DFT results

free-standing (-111) slab of monoclinic (P21/c) HfO2 with 5 cation layers, 44 Å² surface cell with 4 O chemisorbed on each side of the slab in a peroxide configuration by one-shot HSE06 on r2SCAN+rVV10 orbitals and geometries (remark: this method missed its lab check; the k-mesh can miss a band edge) → ionisation energy (from the bulk band edge, mean of both faces) 9.68 eV
freestanding (110)-oriented ZrO2 thin film 8 cation layers thick, cut from the ferroelectric orthorhombic Pca2_1 phase, polar c axis, coverage of 1 H2O per 37 Å² on each face by r2SCAN+rVV10 (remark: the same calculation in HSE06 missed its lab check; sensitive to the arrangement of H; the k-mesh can miss a band edge) → ionisation energy (from the bulk band edge, mean of both faces) 6.37 eV
isolated TiO2(110) slab of 2 cation planes built from the α-PbO2-like Pbcn phase, indices in the a, b, c = 4.5, 5.5, 4.9 Å setting, adsorbate-free by one-shot HSE06 on r2SCAN+rVV10 orbitals and geometries (remark: not checked against measurements; the k-mesh can miss a band edge) → ionisation energy (mean of both faces) 8.54 eV
free-standing α-Ga2O3(0001) slab (corundum, R-3c) with 6 cation layers, H2O adsorbed on both surfaces at 1 per 22 Å² each, indexed to lattice parameters 5.0, 5.0 and 13.4 Å by r2SCAN+rVV10 (remark: not checked against measurements; sensitive to the arrangement of H; the k-mesh can miss a band edge) → ionisation energy (mean of both faces) 7.75 eV, electron affinity (mean of both faces) 4.18 eV, calculated band gap (counting any surface states) 3.56 eV
8-cation-layer free-standing (100) slab of NaCl-type MgO (Fm-3m), 2×2 cell, with 2 × (O replaced by 2 F) on each face per 35 Å² cell by r2SCAN+rVV10 (remark: not checked against measurements; the k-mesh can miss a band edge) → ionisation energy (mean of both faces) 6.56 eV, electron affinity (mean of both faces) 2.40 eV, calculated band gap (counting any surface states) 4.17 eV
slab model of the orthorhombic Pbcn Hf0.5Zr0.5O2 (010) surface (free-standing, 6 cation layers), clean slab, Hf and Zr on alternating planes, indexed to a 4.9 × 5.7 × 5.2 Å bulk cell by r2SCAN+rVV10 (remark: not checked against measurements; the k-mesh can miss a band edge) → ionisation energy (face with the higher vacuum level) 7.26 eV, ionisation energy (face with the lower vacuum level) 6.94 eV, electron affinity (face with the higher vacuum level) 3.40 eV, electron affinity (face with the lower vacuum level) 3.08 eV, calculated band gap (counting any surface states) 3.86 eV
free-standing α-Al2O3(11-20) slab (corundum, R-3c) with 6 cation layers, indices in the a, b, c = 4.8, 4.8, 13.0 Å setting, adsorbate-free by one-shot HSE06 on r2SCAN+rVV10 orbitals and geometries (remark: this method missed its lab check; the k-mesh can miss a band edge) → ionisation energy (from the bulk band edge, mean of both faces) 9.64 eV
freestanding AlN thin film with (0001) orientation and 6 cation layers derived from the wurtzite structure (P63mc), 2×2 slab, positive and negative faces covered with OH⁻ and H⁺, respectively, at 3 per 33 Å² each by one-shot HSE06 on r2SCAN+rVV10 orbitals and geometries (remark: not checked against measurements; sensitive to the arrangement of H; the k-mesh can miss a band edge) → ionisation energy (polarization's positive face) 6.02 eV, ionisation energy (polarization's negative face) 4.41 eV, electron affinity (polarization's positive face) 2.43 eV, electron affinity (polarization's negative face) 0.81 eV, calculated band gap (counting any surface states) 3.59 eV
isolated slab of 6 cation layers cleaved from bulk rutile SnO2 (P42/mnm) along the (100) plane, 2×1 supercell, 1 NH3 adsorbed on each surface per 30 Å² cell by r2SCAN+rVV10 (remark: not checked against measurements; sensitive to the arrangement of H; the k-mesh can miss a band edge) → ionisation energy (mean of both faces) 6.36 eV, electron affinity (mean of both faces) 4.20 eV, calculated band gap (counting any surface states) 2.16 eV
a free-standing (10-10) film of 8 cation layers cut from wurtzite (P63mc) ZnO, bare by r2SCAN+rVV10 (remark: not checked against measurements; the k-mesh can miss a band edge) → ionisation energy (mean of both faces) 5.92 eV, electron affinity (mean of both faces) 4.89 eV, calculated band gap (counting any surface states) 1.03 eV
freestanding GaN thin film with (0001) orientation and 3 cation layers derived from the wurtzite structure (P63mc), 2×2 slab, F⁻ on the positive side and H⁺ on the negative side, each at a coverage of 3 per 35 Å² by r2SCAN+rVV10 (remark: the same calculation in HSE06 missed its lab check; sensitive to the arrangement of H; the k-mesh can miss a band edge) → ionisation energy (from the bulk band edge, polarization's positive face) 7.48 eV, ionisation energy (from the bulk band edge, polarization's negative face) 4.36 eV